DFT results

[anisotropic Eliashberg theory in r2SCAN] LaRhSi (space group P213): Tc within anisotropic Migdal-Eliashberg theory at the r2SCAN level = 0.0 K; vs observed: superconducting temperature 4.35 K (cubic)
[anisotropic Eliashberg theory in r2SCAN] HfZr4O (space group C2/c): Tc within anisotropic Migdal-Eliashberg theory at the r2SCAN level = 0.6 K
[anisotropic Eliashberg theory in r2SCAN] Zr8C4O3 (space group C2/m): Tc within anisotropic Migdal-Eliashberg theory at the r2SCAN level = 3.7 K
[anisotropic Eliashberg theory in r2SCAN] Y2PdGa (space group P21/m): Tc within anisotropic Migdal-Eliashberg theory at the r2SCAN level = 0.3 K